Relaxed structures from a DFT study of Cd on Zn's site at the threading screw (c-type) dislocation in ZnO (P63mc)

They can include metastable forms and reference structures, such as a clean host or a free molecule. Learned potentials proposed many of the starting structures, and made any amorphous part.

The defect in the dipole's cell (CdO336Zn335), relaxed in r2SCAN:
672
Lattice="17.7143 -19.567 2.6031 20.9673 19.567 -2.603 0 0 10.4225" pbc="T T T"
O 27.651 12.124 -1.483
O 18.034 12.129 -1.365
O 24.447 12.136 -1.285
O 16.407 14.929 -1.317
O 21.231 12.136 -1.245
O 19.603 14.972 -1.116
O 22.835 14.957 -1.079
Zn 14.755 10.249 -1.041
Zn 27.701 10.243 -0.911
Zn 26.079 7.447 -0.785
Zn 16.394 7.487 -0.843
Zn 18.001 10.249 -0.774
Zn 16.365 13.013 -0.823
O 21.196 17.767 -0.802
Zn 19.608 7.445 -0.663
Zn 21.227 10.252 -0.664
Zn 24.465 10.252 -0.711
Zn 26.092 13.044 -0.694
Zn 17.984 4.657 -0.577
Zn 24.461 4.659 -0.555
Zn 22.845 7.453 -0.644
Zn 22.847 13.048 -0.577
Zn 19.606 13.059 -0.617
Zn 21.221 4.66 -0.485
Zn 17.956 15.848 -0.483
Zn 21.218 15.838 -0.371
Zn 19.608 1.883 -0.238
Zn 22.834 1.88 -0.236
O 35.666 1.884 -0.244
O 5.137 4.658 -0.095
Zn 24.379 -0.889 0.127
Zn 1.889 0.9 0.118
Zn 5.122 0.89 0.112
O 8.307 4.782 0.1
Zn 14.579 -0.885 0.187
Zn 27.5 -0.809 0.201
Zn 8.318 0.847 0.203
Zn 37.335 0.895 0.168
O 32.392 1.886 0.188
O 9.768 2.134 0.185
O 34.085 4.679 0.23
O 28.996 -2.095 0.287
Zn 34.106 0.85 0.323
O 9.996 7.471 0.437
Zn 16.336 -3.661 0.522
Zn 6.736 3.667 0.515
O 11.45 -4.646 0.624
Zn 26.021 -3.671 0.589
Zn 30.707 -1.371 0.617
O 11.648 4.655 0.617
O 11.6 10.279 0.594
O 30.83 4.649 0.693
O 30.914 -4.642 0.77
Zn 11.538 1.546 0.764
O 13.215 7.476 0.803
Zn 13.123 -3.584 0.862
Zn 9.831 3.928 0.941
Zn 8.287 6.586 0.873
O 29.246 7.452 0.908
O 14.813 10.279 0.94
Zn 27.6 -6.564 0.987
Zn 32.555 3.743 0.979
O 8.279 -4.614 1.099
Zn 29.122 -3.882 1.102
O 29.225 1.825 1.092
O 13.443 2 1.088
O 14.833 4.702 1.147
O 16.427 7.473 1.135
O 27.634 10.245 1.068
Zn 11.565 -6.497 1.249
O 9.955 -1.713 1.215
O 27.617 4.648 1.162
Zn 11.541 6.532 1.234
O 26.024 7.449 1.194
O 18.025 10.278 1.203
O 16.413 13.094 1.153
O 32.453 -1.861 1.276
Zn 31.002 1.181 1.278
Zn 30.92 6.514 1.343
O 19.613 7.439 1.315
O 22.822 7.448 1.336
O 21.223 10.272 1.314
O 24.43 10.276 1.268
O 26.04 13.092 1.288
Zn 9.953 -9.323 1.385
Zn 30.851 -6.527 1.373
O 5.098 -4.613 1.418
O 17.991 4.612 1.403
O 24.425 4.628 1.427
Zn 13.138 9.345 1.408
O 19.622 13.105 1.361
O 22.829 13.09 1.401
Zn 9.971 -3.689 1.517
O 21.209 4.619 1.496
Zn 29.306 9.319 1.539
O 18.005 15.929 1.495
Zn 8.351 -6.511 1.621
O 6.709 -1.811 1.593
O 26.043 1.839 1.62
Zn 29.303 3.75 1.566
Zn 14.741 12.132 1.588
O 21.22 15.899 1.606
Zn 32.418 -3.777 1.739
O 16.349 1.771 1.667
O 19.585 1.806 1.744
O 22.826 1.809 1.746
Zn 13.148 3.832 1.666
Zn 27.689 6.541 1.705
Zn 14.755 6.591 1.668
Zn 16.37 9.348 1.723
O 3.487 -1.808 1.76
O 35.612 -1.764 1.77
Zn 26.062 9.318 1.806
Zn 27.667 12.083 1.757
Zn 17.974 6.519 1.91
Zn 24.45 6.529 1.948
Zn 19.602 9.318 1.903
Zn 22.835 9.326 1.935
Zn 17.988 12.128 1.864
Zn 24.455 12.124 1.947
Zn 16.359 14.913 1.868
Zn 6.758 -3.741 2.017
Zn 16.334 3.724 2
Zn 26.072 3.761 2.038
Zn 21.215 6.523 2.009
Zn 21.216 12.124 1.986
O 17.911 -0.993 2.083
O 21.177 -0.981 2.071
O 24.421 -0.983 2.108
O 1.882 0.979 2.1
O 5.141 0.983 2.1
O 37.304 0.986 2.15
Zn 19.589 14.924 2.118
Zn 3.505 -3.734 2.19
O 14.551 -1.048 2.22
O 27.553 -0.895 2.153
O 8.363 1.014 2.204
Zn 27.696 1.021 2.234
Zn 19.582 3.733 2.177
Zn 22.83 3.733 2.182
Zn 22.835 14.911 2.152
Zn 8.26 -0.924 2.288
Zn 11.059 -0.636 2.268
Zn 14.63 0.96 2.291
O 34.013 1.015 2.32
O 19.57 -3.756 2.367
O 22.828 -3.757 2.393
Zn 33.889 -0.975 2.42
Zn 24.459 0.958 2.449
Zn 21.207 17.698 2.418
O 19.602 -14.911 2.454
O 16.317 -3.755 2.5
Zn 1.87 -0.953 2.51
Zn 5.12 -0.958 2.456
Zn 37.273 -0.956 2.517
Zn 17.957 0.947 2.454
Zn 21.205 0.95 2.48
O 6.76 3.758 2.505
O 16.346 -14.91 2.554
O 17.977 -12.128 2.643
O 21.221 -12.116 2.614
O 19.594 -9.325 2.648
O 17.965 -6.531 2.613
O 21.206 -6.53 2.564
O 26.093 -3.729 2.579
O 24.434 -12.067 2.738
O 22.827 -9.302 2.687
O 24.462 -6.524 2.677
O 11.548 1.123 2.708
O 14.737 -12.107 2.824
O 16.359 -9.337 2.761
O 14.725 -6.573 2.819
O 13.075 -3.798 2.85
Zn 19.549 -1.832 2.797
Zn 22.793 -1.831 2.817
O 31.011 -0.203 2.789
Zn 3.511 1.827 2.823
O 8.355 6.574 2.849
O 26.083 -9.307 2.886
Zn 16.281 -1.807 2.851
Zn 6.727 1.827 2.927
O 9.955 3.853 2.892
Zn 17.995 -15.881 3.034
Zn 21.222 -15.886 3.009
O 13.108 -9.32 3.023
O 27.698 -6.5 2.967
Zn 26.026 -1.786 2.95
Zn 35.721 1.807 2.968
O 32.469 3.777 2.965
O 9.995 9.33 3.039
O 11.487 -12.116 3.138
Zn 17.968 -4.623 3.123
Zn 21.192 -4.625 3.067
O 29.344 -3.732 3.065
Zn 5.113 4.638 3.125
Zn 14.779 -15.892 3.212
Zn 19.609 -13.081 3.197
Zn 22.823 -13.078 3.245
Zn 19.596 -7.442 3.235
O 11.492 -6.509 3.229
Zn 24.429 -4.615 3.162
Zn 9.824 1.923 3.233
O 11.604 6.503 3.216
Zn 16.386 -13.077 3.301
Zn 18 -10.271 3.31
Zn 21.211 -10.259 3.277
Zn 22.812 -7.422 3.27
Zn 14.771 -4.673 3.32
Cd 29.314 -1.572 3.338
O 30.856 6.495 3.326
Zn 24.413 -10.218 3.403
O 9.888 -9.312 3.364
Zn 16.394 -7.458 3.355
O 30.937 -6.475 3.358
Zn 13.188 -1.935 3.413
O 30.817 1.162 3.432
Zn 8.26 4.689 3.406
Zn 34.174 4.671 3.439
O 13.208 9.302 3.387
Zn 14.779 -10.25 3.495
Zn 26.028 -7.427 3.469
Zn 27.618 -4.603 3.497
O 9.765 -3.838 3.486
Zn 32.692 1.913 3.457
O 29.25 9.302 3.52
Zn 13.175 -13.043 3.553
O 8.252 -6.548 3.601
O 13.144 3.59 3.634
O 29.221 3.706 3.566
O 14.79 6.464 3.642
O 14.826 12.115 3.563
Zn 27.646 -10.228 3.665
Zn 13.168 -7.449 3.651
O 32.524 -3.588 3.735
O 27.636 6.502 3.687
Zn 9.93 7.459 3.654
O 16.415 9.29 3.7
O 27.634 12.103 3.735
Zn 11.559 -10.257 3.8
Zn 29.248 -7.416 3.791
Zn 11.544 -4.623 3.822
O 26.033 9.304 3.784
Zn 11.542 10.271 3.827
O 18.039 12.109 3.839
O 16.454 14.932 3.842
Zn 11.48 4.648 3.87
Zn 30.938 4.63 3.922
O 18.006 6.465 3.889
O 24.436 6.467 3.928
O 19.63 9.288 3.881
O 22.837 9.3 3.913
O 24.446 12.136 3.926
Zn 9.952 -7.455 4.017
Zn 30.838 -4.632 4.006
O 6.68 -3.647 4.006
O 11.342 -1.376 3.978
O 16.374 3.647 3.978
O 26.052 3.628 4.024
O 21.225 6.477 3.986
O 21.235 12.125 3.966
Zn 13.126 7.447 4.051
Zn 29.312 7.44 4.134
O 19.625 14.951 4.099
O 22.848 14.954 4.132
O 3.467 -3.672 4.17
O 19.597 3.674 4.154
O 22.824 3.667 4.16
Zn 14.754 10.242 4.175
O 8.178 -0.79 4.268
O 27.636 0.722 4.285
O 14.617 0.84 4.29
Zn 29.097 1.951 4.333
Zn 14.692 4.614 4.339
Zn 27.69 10.224 4.31
Zn 8.274 -4.764 4.382
Zn 9.554 -2.143 4.357
O 5.06 -0.876 4.436
O 34.035 -0.814 4.432
O 17.94 0.89 4.431
O 24.436 0.866 4.432
Zn 12.78 1.731 4.352
Zn 27.674 4.682 4.393
Zn 16.355 7.432 4.364
Zn 26.066 7.449 4.43
Zn 17.989 10.23 4.431
Zn 16.382 13.027 4.369
O 21.231 17.763 4.402
O 1.854 -0.885 4.489
O 37.305 -0.868 4.498
O 21.198 0.891 4.459
Zn 19.593 7.432 4.544
Zn 21.222 10.24 4.546
Zn 24.458 10.253 4.501
Zn 26.088 13.052 4.519
Zn 5.105 -4.653 4.644
Zn 17.944 4.637 4.636
Zn 22.84 7.441 4.567
Zn 19.607 13.04 4.594
Zn 22.846 13.046 4.635
Zn 21.209 4.648 4.724
Zn 24.462 4.634 4.657
Zn 17.983 15.833 4.727
Zn 32.527 -1.978 4.784
O 16.346 -1.876 4.839
O 19.592 -1.876 4.777
O 22.861 -1.882 4.798
O 3.526 1.877 4.805
Zn 16.246 1.857 4.797
Zn 21.231 15.835 4.835
Zn 6.678 -1.871 4.916
O 26.198 -1.872 4.946
Zn 35.669 -1.852 4.936
Zn 26.088 1.823 4.864
O 6.822 1.864 4.912
O 17.977 -15.814 5.014
O 21.227 -15.816 4.989
O 21.221 -4.649 5.048
Zn 3.472 -1.878 4.997
Zn 19.562 1.873 4.962
Zn 22.826 1.866 4.972
O 35.661 1.882 4.956
O 17.963 -4.65 5.102
O 24.499 -4.644 5.146
O 5.16 4.645 5.108
O 14.729 -15.82 5.191
O 19.607 -13.035 5.175
O 22.846 -13.023 5.225
O 19.598 -7.442 5.214
O 22.85 -7.426 5.249
O 10.149 1.884 5.163
O 16.356 -13.033 5.28
O 17.989 -10.255 5.288
O 21.224 -10.233 5.256
O 16.38 -7.485 5.332
O 14.787 -4.772 5.299
Zn 17.976 -0.888 5.304
Zn 21.221 -0.901 5.296
Zn 24.488 -0.906 5.32
Zn 1.897 0.904 5.329
Zn 5.157 0.893 5.328
O 24.465 -10.21 5.38
O 26.111 -7.422 5.446
O 13.323 -2.125 5.387
Zn 14.778 -0.843 5.404
Zn 8.497 0.886 5.409
Zn 37.331 0.901 5.385
O 32.494 2.033 5.417
O 8.413 4.654 5.375
O 34.114 4.727 5.419
Zn 17.984 -17.738 5.451
O 13.122 -13.011 5.531
O 14.735 -10.235 5.474
O 27.803 -4.597 5.473
Zn 27.831 -0.947 5.543
O 13.1 -7.457 5.634
Zn 19.598 -3.676 5.599
Zn 22.838 -3.685 5.619
O 29.746 -1.669 5.645
Zn 34.105 0.861 5.566
O 10.007 7.449 5.633
Zn 19.611 -14.937 5.686
Zn 16.363 -3.661 5.712
Zn 6.751 3.663 5.745
Zn 16.392 -14.937 5.785
Zn 21.215 -12.113 5.846
O 11.498 -10.259 5.781
O 29.344 -7.438 5.77
Zn 17.995 -6.479 5.84
Zn 21.212 -6.477 5.797
O 11.444 -4.644 5.819
Zn 26.08 -3.675 5.8
O 11.636 4.648 5.842
O 11.599 10.248 5.805
Zn 18.006 -12.132 5.876
Zn 19.607 -9.297 5.88
Zn 22.816 -9.28 5.923
Zn 24.444 -6.472 5.909
O 30.821 4.641 5.917
Zn 24.408 -12.083 5.982
Zn 16.406 -9.331 5.998
O 9.879 -7.463 6
O 31.012 -4.633 5.98
Zn 11.552 -1.535 5.968
O 13.204 7.447 6.027
Zn 14.796 -12.11 6.054
Zn 26.048 -9.283 6.111
Zn 14.812 -6.575 6.071
Zn 13.263 -3.919 6.14
Zn 9.963 3.589 6.082
Zn 8.337 6.496 6.066
O 29.24 7.467 6.116
Zn 27.678 -6.458 6.173
Zn 29.346 -3.587 6.224
O 14.812 10.252 6.152
Zn 13.168 -9.324 6.254
O 9.645 -1.993 6.299
Zn 30.909 1.6 6.32
O 29.042 1.962 6.301
Zn 32.612 3.858 6.259
O 14.811 4.617 6.311
O 16.411 7.44 6.34
O 27.65 10.286 6.289
O 16.457 13.007 6.346
Zn 11.566 -12.128 6.372
Zn 11.554 -6.522 6.432
O 8.259 -4.693 6.357
O 13.135 1.719 6.42
O 27.582 4.697 6.372
O 26.018 7.477 6.408
O 18.035 10.234 6.407
Zn 11.526 6.5 6.471
Zn 30.914 6.529 6.547
O 19.619 7.427 6.523
O 22.828 7.446 6.546
O 21.232 10.266 6.525
O 24.435 10.287 6.479
O 26.059 13.108 6.499
Zn 9.955 -9.332 6.595
Zn 30.864 -6.501 6.609
O 5.1 -4.606 6.624
O 17.991 4.616 6.619
O 24.43 4.619 6.636
Zn 13.14 9.319 6.618
O 19.637 13.085 6.574
O 22.843 13.092 6.613
O 32.577 -1.781 6.705
Zn 13.119 3.696 6.729
O 21.216 4.616 6.704
O 18.034 15.904 6.715
O 16.377 1.814 6.794
Zn 14.743 6.512 6.84
Zn 29.311 9.334 6.753
Zn 14.753 12.114 6.779
O 21.246 15.895 6.814
Zn 8.339 -6.583 6.871
Zn 9.946 -3.823 6.875
O 6.741 -1.765 6.889
O 35.726 -1.793 6.928
O 19.591 1.811 6.945
O 26.06 1.776 6.852
Zn 29.252 3.851 6.868
Zn 27.677 6.58 6.936
Zn 16.368 9.317 6.924
Zn 32.486 -3.783 6.982
O 3.504 -1.802 6.979
O 22.831 1.805 6.955
Zn 26.075 9.347 7.02
Zn 17.974 6.522 7.118
Zn 19.618 9.302 7.115
Zn 22.849 9.323 7.143
Zn 18.024 12.072 7.079
Zn 16.46 14.786 7.132
Zn 6.76 -3.719 7.217
Zn 30.908 -0.899 7.243
Zn 16.333 3.744 7.221
Zn 26.075 3.723 7.227
Zn 21.223 6.518 7.218
Zn 24.458 6.522 7.153
Zn 21.237 12.116 7.198
Zn 24.476 12.136 7.157
O 17.947 -0.982 7.292
O 21.202 -0.98 7.277
O 24.452 -0.997 7.3
O 1.897 0.983 7.312
O 5.17 0.996 7.312
Zn 19.628 14.904 7.324
O 17.97 -17.684 7.433
Zn 3.512 -3.73 7.408
O 14.73 -1.009 7.405
O 37.314 0.989 7.369
O 8.531 1.051 7.443
Zn 19.586 3.735 7.379
Zn 22.834 3.729 7.393
Zn 22.864 14.914 7.362
O 27.752 -1.085 7.527
Zn 8.465 -0.957 7.511
Zn 12.025 0.65 7.474
Zn 14.826 0.929 7.492
Zn 27.695 0.921 7.493
O 34.056 1.029 7.543
O 19.585 -3.752 7.579
O 22.834 -3.765 7.599
Zn 17.966 0.959 7.649
Zn 21.256 17.687 7.639
O 19.611 -14.914 7.665
O 16.336 -3.754 7.703
Zn 37.334 -0.953 7.739
Zn 1.891 -0.947 7.726
Zn 5.136 -0.943 7.683
Zn 34.144 -0.928 7.657
Zn 24.448 0.943 7.669
Zn 21.205 0.951 7.686
O 6.772 3.756 7.724
O 16.353 -14.907 7.765
O 21.231 -12.128 7.825
O 17.972 -6.535 7.821
O 21.21 -6.538 7.775
O 26.075 -3.795 7.774
O 17.983 -12.129 7.855
O 19.598 -9.331 7.859
O 22.836 -9.329 7.899
O 24.452 -6.548 7.886
O 11.544 -1.114 7.909
O 14.75 -12.09 8.032
O 24.469 -12.124 7.957
O 16.366 -9.333 7.975
O 14.744 -6.564 8.048
Zn 19.578 -1.827 8.011
Zn 22.811 -1.839 8.02
Zn 3.533 1.835 8.028
O 8.365 6.574 8.042
O 26.078 -9.346 8.087
O 27.685 -6.588 8.146
O 13.139 -3.847 8.092
Zn 26.013 -1.855 8.118
Zn 16.365 -1.823 8.126
O 30.823 0.99 8.135
Zn 6.803 1.809 8.076
O 10.013 3.801 8.071
Zn 18.001 -15.879 8.246
Zn 21.235 -15.886 8.219
O 13.11 -9.314 8.233
O 29.3 -3.865 8.197
Zn 35.737 1.837 8.193
O 32.48 3.729 8.22
Zn 17.986 -4.629 8.324
Zn 21.201 -4.633 8.279
Zn 5.124 4.625 8.348
O 9.982 9.318 8.251
Zn 14.781 -15.888 8.41
Zn 19.614 -13.084 8.41
O 11.49 -12.108 8.354
Zn 19.6 -7.448 8.446
O 11.492 -6.493 8.415
Zn 24.411 -4.644 8.391
Zn 13.268 -1.916 8.43
Zn 16.39 -13.076 8.512
Zn 22.831 -13.092 8.459
Zn 18.005 -10.274 8.526
Zn 21.212 -10.27 8.489
Zn 22.808 -7.447 8.482
Zn 8.318 4.676 8.543
O 11.6 6.512 8.452
O 30.855 6.483 8.526
Zn 24.42 -10.266 8.607
O 9.891 -9.289 8.576
Zn 16.41 -7.462 8.582
O 30.924 -6.515 8.586
Zn 14.835 -4.678 8.606
Zn 32.55 1.786 8.61
Zn 9.897 1.939 8.632
O 13.207 9.315 8.598
Zn 14.784 -10.238 8.711
Zn 26.012 -7.47 8.668
Zn 27.589 -4.706 8.66
Zn 29.06 -2.021 8.724
O 13.321 3.842 8.699
Zn 34.176 4.646 8.676
O 29.254 9.298 8.731
Zn 13.193 -13.01 8.776
O 8.305 -6.454 8.846
O 9.95 -3.579 8.843
O 29.245 3.643 8.832
O 14.84 6.552 8.821
O 14.82 12.119 8.763
Zn 27.643 -10.257 8.872
Zn 13.168 -7.441 8.852
O 32.637 -3.878 8.929
O 27.649 6.482 8.913
Zn 9.923 7.449 8.876
O 16.429 9.328 8.904
Zn 11.558 -10.244 9.015
Zn 29.24 -7.447 9.008
Zn 11.545 4.627 9.041
O 26.044 9.307 8.997
Zn 11.531 10.249 9.036
Zn 11.614 -4.637 9.074
O 30.973 -1.495 9.091
Zn 30.945 4.617 9.132
O 18.02 6.481 9.1
O 24.438 6.485 9.132
O 19.634 9.3 9.095
O 22.838 9.31 9.123
Zn 9.97 -7.435 9.249
Zn 30.83 -4.641 9.202
O 6.72 -3.641 9.195
O 11.741 1.375 9.191
O 16.407 3.651 9.211
O 26.037 3.669 9.208
O 21.232 6.485 9.197
Zn 13.14 7.456 9.243
O 3.5 -3.672 9.386
Zn 29.398 1.765 9.447
O 19.619 3.677 9.359
O 22.83 3.677 9.372
Zn 29.32 7.435 9.351
Zn 8.405 -4.605 9.549
O 8.482 -0.836 9.51
O 14.903 0.793 9.473
O 27.652 0.839 9.482
Zn 6.744 -7.427 9.566
Zn 10.328 -1.722 9.569
O 34.19 -0.833 9.648
O 18.019 0.878 9.629
O 24.442 0.879 9.649
Zn 13.529 2.146 9.566
Zn 27.701 4.64 9.604
Zn 14.815 4.766 9.594
Zn 32.753 -2.112 9.676
O 1.899 -0.893 9.706
O 5.154 -0.887 9.66
O 37.352 -0.884 9.721
O 21.22 0.889 9.666
Zn 5.155 -4.635 9.857
Zn 6.853 -1.852 10.018
O 19.541 -1.879 9.992
O 22.786 -1.889 9.999
O 3.506 1.879 10.009
O 16.253 -1.864 10.109
O 25.989 -1.916 10.088
O 6.748 1.88 10.065
Zn 16.406 1.874 10.117
Zn 26.082 1.893 10.054
O 17.981 -15.808 10.226
O 21.233 -15.809 10.198
Zn 3.54 -1.874 10.2
Zn 35.752 -1.898 10.216
O 21.186 -4.654 10.258
O 17.924 -4.647 10.306
O 14.735 -15.803 10.391
O 19.599 -13.029 10.387
O 22.838 -13.036 10.438
O 19.573 -7.44 10.426
O 24.441 -4.664 10.369
O 12.924 -1.883 10.361
O 16.353 -13.025 10.491
O 17.969 -10.239 10.503
O 21.208 -10.237 10.467
O 22.82 -7.44 10.459
Zn 17.919 -0.89 10.522
Zn 21.166 -0.899 10.511
O 24.44 -10.236 10.584
O 26.049 -7.485 10.648
O 16.334 -7.445 10.557
O 27.629 -4.756 10.643
O 14.671 -4.652 10.576
Zn 17.998 -17.731 10.659
O 14.725 -10.233 10.688
O 13.119 -13.031 10.752
O 13.082 -7.45 10.832
Zn 19.567 -3.68 10.81
Zn 22.799 -3.684 10.835
Zn 19.617 -14.932 10.897
Zn 16.397 -14.927 10.995
O 11.495 -10.259 10.993
O 29.309 -7.457 10.993
Zn 21.192 -6.481 11.008
Zn 18 -12.119 11.087
Zn 21.213 -12.118 11.058
Zn 19.596 -9.296 11.093
Zn 22.805 -9.292 11.132
Zn 17.975 -6.473 11.058
Zn 24.415 -6.49 11.118
Zn 24.411 -12.109 11.182
Zn 16.385 -9.302 11.208
O 9.888 -7.449 11.225
Zn 14.789 -12.11 11.269
Zn 26.019 -9.33 11.328
Zn 14.753 -6.493 11.267
Zn 13.161 -9.309 11.466
Zn 11.561 -12.131 11.58
O 17.969 -17.684 12.64
